Simulation summary

| formula | space group | system | measured | theory | remark | result |
|---|---|---|---|---|---|---|
| ordered AlP0.8As0.2 | I-4m2 | uniaxial strain ∥ [100]: -3.6% | - | PET-OMAD-S (machine-learned potential) | - | mean atomic volume 20.6 Å^3/atom |
| MgScGe2 | P4/mmm | - | - | MACE-MPA-0 (machine-learned potential) | - | stiffness matrix element C44 27.17 GPa; Poisson's ratio (Voigt–Reuss–Hill average) 0.341; polycrystalline longitudinal sound velocity 4.664 km s⁻¹; polycrystalline transverse sound velocity 2.289 km s⁻¹; Debye temperature from elastic wave velocities 288.7 K |
| rock-salt lead(II) selenide | - | -1.2% equibiaxial strain in (110) | unstrained PbSe (Fm-3m): zone-centre TO phonon 5.4 meV (far-infrared reflection) | PET-OMAD-S (machine-learned potential) | without LO-TO splitting | highest-frequency Γ mode without LO–TO splitting 65 1/cm |
| Ga1 Sb1 Te3 | P21/m | - | - | HSE06+D3(BJ) | - | average electron effective mass 0.11 m0 |